We ran r2SCAN meta-GGA on CaGd₂Cu₂Al₇ (R3̄m, #166) and found that its mean Bader charge on calcium atoms is 1.36 e, its mean Bader charge on gadolinium atoms is 1.17 e, its mean Bader charge on copper atoms is -1.74 e and its mean Bader charge on aluminum atoms is -0.03 e.
We ran r2SCAN meta-GGA on AgAlSnS₄ (I4̄, #82) and found that its bulk modulus B0 is 36 GPa.
We ran r2SCAN+rVV10 on C3H12Li2N6O7S (C2/c) and found that its mean Bader atomic volume of lithium is 3.0 Å^3, its mean Bader atomic volume of carbon is 4.1 Å^3, its mean Bader atomic volume of oxygen is 16.6 Å^3, its mean Bader atomic volume of nitrogen is 16.9 Å^3, its mean Bader atomic volume of hydrogen is 2.9 Å^3 and its mean Bader atomic volume of sulfur is 3.5 Å^3.
We ran r2SCAN meta-GGA on CaLa₆Co₂ (Immm, #71) and found that its heat of formation is 0.02 eV atom⁻¹.